{"formula": "rubidium thallium gallium bromide (Rb₂Tl₃GaBr₆)", "sg": "No. 12", "xc": "r2SCAN+rVV10", "electron density-of-states effective mass [m₀]": 0.77, "effective density of states for electrons at T = 300 K [cm^-3]": 1.7e+19, "CB1–CB2 separation [eV]": 0.47, "effective mass of holes [m₀]": 0.80, "density of states effective mass of holes [m₀]": 1.6, "valence band effective density of states Nv at 300 K [cm^-3]": 5.1e+19}
{"formula": "HfZr₆Ti₂ intermetallic", "sg": "No. 191", "xc": "DFT (r2SCAN)", "calculated band gap with SOC [eV]": 0.00}
{"formula": "SrMg₁₁Rh intermetallic", "sg": "No. 12", "xc": "DFT (r2SCAN)", "CIELAB lightness L*": 88, "a* value": 1, "CIE b*": -1, "C*": 1}
{"formula": "MgTi₂Ta intermetallic", "sg": "No. 123", "xc": "DFT (r2SCAN)", "electronic density of states at the Fermi level N(EF) [per eV per atom]": 1.06}
{"formula": "potassium hafnium chloride (K₂HfCl₈)", "sg": "No. 12", "xc": "r2SCAN+rVV10", "Hf quadrupolar coupling magnitude [MHz]": 157, "highest pure quadrupole resonance frequency of hafnium [MHz]": 31.9}
{"formula": "Mg₂PdSn₂ intermetallic", "sg": "No. 12", "xc": "DFT (r2SCAN)", "real part of the dielectric constant at a wavelength of 633 nm": 1.5, "Im(ε) at 633 nm": 23}
{"formula": "gadolinium hydride (GdH₃)", "sg": "No. 194", "xc": "r2SCAN shifted to the HSE06 gap", "refractive index at 589 nm (E ⊥ c)": 3.01, "refractive index at 589 nm for light polarized along c": 3.05}
{"formula": "WFeCo₂ intermetallic", "sg": "No. 225", "xc": "DFT (r2SCAN)", "average volume of tungsten atoms by Bader partitioning [Å³]": 15.1, "average volume of iron atoms by Bader partitioning [Å³]": 10.9, "average volume of cobalt atoms by Bader partitioning [Å³]": 11.9}
{"formula": "plutonium gold silicide (PuAu₂Si₂)", "sg": "No. 139", "xc": "DFT (r2SCAN)", "Im ε_inter at ħω = 3 eV": 14, "Im ε_inter at ħω = 5 eV": 8.0}
{"formula": "yttrium tin sulfide (Y₆SnS₅)", "sg": "No. 12", "xc": "DFT (r2SCAN)", "average volume of yttrium atoms by Bader partitioning [Å³]": 15.7, "average volume of tin atoms by Bader partitioning [Å³]": 37.6, "average volume of sulfur atoms by Bader partitioning [Å³]": 28.0}
{"formula": "BaLaPd₂In₄ intermetallic", "sg": "No. 38", "xc": "DFT (r2SCAN)", "450 nm reflectance [%]": 56, "550 nm reflectance [%]": 55, "633 nm reflectance [%]": 54, "650 nm reflectance [%]": 53}
{"formula": "tetragonal SiS₂", "sg": "No. 122", "xc": "DFT (r2SCAN)", "electron density-of-states effective mass [m₀]": 0.54, "effective density of states for electrons at T = 300 K [cm^-3]": 9.9e+18, "CB1–CB2 separation [eV]": 1.16, "effective mass of holes [m₀]": 1.4, "density of states effective mass of holes [m₀]": 3.3, "valence band effective density of states Nv at 300 K [cm^-3]": 1.5e+20}
{"formula": "thallium oxide (Tl₂O)", "sg": "No. 166", "xc": "hybrid DFT (HSE06)", "calculated smallest direct band-gap energy Eg,dir [eV]": 1.25, "calculated band gap with SOC [eV]": 0.90, "calculated min. direct gap (incl. SOC) [eV]": 1.14}
{"formula": "potassium chloride (KCl)", "xc": "GW (G0W0 from r2SCAN)", "calculated smallest direct band-gap energy Eg,dir [eV]": 8.60, "renormalisation factor Z at the valence-band maximum": 0.82, "quasiparticle renormalization factor Z at the CBM": 0.88, "experiment": "band gap = 8.4 eV (direct)"}
{"formula": "CsAgBiBr5", "sg": "C2/c", "xc": "r2SCAN+rVV10", "formation energy relative to the convex hull [meV/atom]": 57, "cohesive energy [eV/atom]": 2.76, "density [g/cm3]": 4.79, "heat of formation with spin-orbit effects included [eV/atom]": -0.973}
{"formula": "Ca2CeH8", "sg": "Immm", "xc": "DFT (r2SCAN)", "number of electrons in occupied 5d states per Ce atom": 2.6, "centre of gravity of the occupied Ce 5d states with respect to the top of the valence band [eV]": -2.34, "number of electrons in occupied 4f states per Ce atom": 0.9, "centre of gravity of the occupied Ce 4f states with respect to the top of the valence band [eV]": -0.80, "number of electrons in occupied 1s states per H atom": 1.3, "centre of gravity of the occupied H 1s states with respect to the top of the valence band [eV]": -2.23}
{"formula": "copper zinc chromium selenide (CuZnCr₄Se₈)", "sg": "No. 216", "xc": "DFT (r2SCAN)", "Drude plasma energy ħΩ_p [eV]": 1.69, "rms band velocity at the Fermi level [×10⁵ m/s]": 2.51, "ρλ [×10⁻¹⁶ Ω m²]": 45.1, "spin polarization of the current [%]": 55}
{"formula": "C₁₅H₁₁BrN₂O", "sg": "No. 2", "xc": "r2SCAN+rVV10", "effective electron mass at 19° to the [11̄1̄] direction [m₀]": 2.2, "electron effective mass at 15° from the b axis [m₀]": 5.8, "me* at 28° from a [m₀]": 8.8}
{"formula": "MgRh7", "sg": "Fm-3m", "xc": "DFT (r2SCAN)", "wavelength of the reflectance dip [nm]": 390, "reflectivity at the dip [%]": 69}
{"formula": "Cm₂O₂Se", "sg": "No. 164", "xc": "DFT (r2SCAN)", "V/N [A^3/atom]": 18.8}
{"formula": "Pr₃CBr₅", "sg": "No. 2", "xc": "r2SCAN+rVV10", "conduction-band effective mass [m₀]": 2.10}
{"formula": "Sc3RhPt2Ga3", "sg": "P-62m", "xc": "DFT (r2SCAN)", "bulk modulus K [GPa]": 133}
{"formula": "CsSr2Br5", "sg": "Immm", "xc": "r2SCAN+rVV10", "effective electron mass in the a direction [m₀]": 0.47, "electron effective mass along b [m₀]": 0.61, "electron effective mass along the c axis [m₀]": 0.65}
{"formula": "LiPtCd₂ intermetallic", "sg": "No. 225", "xc": "DFT (r2SCAN)", "mean Bader effective charge QB of Li [e]": 0.86, "mean Bader effective charge QB of Pt [e]": -1.19, "mean Bader effective charge QB of Cd [e]": 0.16}
{"formula": "Nb₄C₂SbP", "sg": "No. 187", "xc": "DFT (r2SCAN)", "calculated band gap with SOC [eV]": 0.00}
{"formula": "Ba2Ca3Ag2", "sg": "C2/m", "xc": "DFT (r2SCAN)", "mean Bader effective charge QB of Ba [e]": 0.83, "mean Bader effective charge QB of Ca [e]": 0.84, "mean Bader effective charge QB of Ag [e]": -2.09}
{"formula": "La₂MgCu₄Ga₃ intermetallic", "sg": "No. 115", "xc": "DFT (r2SCAN)", "number of electrons in occupied 5d states per La atom": 2.3, "normalized first moment of the occupied La 5d projected density of states about EF [eV]": -2.15, "number of electrons in occupied 4f states per La atom": 0.1, "normalized first moment of the occupied La 4f projected density of states about EF [eV]": -1.69, "number of electrons in occupied 3d states per Cu atom": 9.7, "normalized first moment of the occupied Cu 3d projected density of states about EF [eV]": -3.19}
{"formula": "palladium iridium oxide (Pd₂IrO₆)", "sg": "No. 58", "xc": "DFT (r2SCAN)", "d ln M/d ln V": 1.82, "bulk modulus [GPa]": 205}
{"formula": "Pd3Pt2Al", "sg": "Cmmm", "xc": "DFT (r2SCAN)", "remark": "metallic, and in good metals electrons carry most of the heat", "bulk-to-shear modulus ratio": 3.27, "speed of sound (longitudinal) [km s⁻¹]": 4.64, "transverse speed of sound [km s⁻¹]": 2.16, "average acoustic velocity [km s⁻¹]": 2.44, "Debye temperature (ΘD) [K]": 296, "glass limit of κ_lat [W/m·K]": 0.83}
{"formula": "Hf₂In₅ intermetallic", "sg": "No. 127", "xc": "DFT (r2SCAN)", "ρ × λ (worst axis) [×10⁻¹⁶ Ω m²]": 49.7}
{"formula": "CsRbGeOSeS", "sg": "No. 12", "xc": "r2SCAN+rVV10", "principal component of the electric field gradient at the oxygen site [×10²¹ V/m²]": -9.30, "asymmetry parameter of the electric field gradient at O": 0.95, "O quadrupolar coupling magnitude [MHz]": 5.76, "highest pure quadrupole resonance frequency of oxygen [MHz]": 1.53, "principal component of the electric field gradient at the selenium site [×10²¹ V/m²]": 36.9, "asymmetry parameter of the electric field gradient at Se": 0.19}
{"formula": "francium bismuth telluride (FrBiTe₂)", "sg": "No. 166", "xc": "r2SCAN shifted to the HSE06 gap + spin-orbit coupling", "refractive index at 589 nm (E ⊥ c)": 4.12, "refractive index at 589 nm for light polarized along c": 4.03}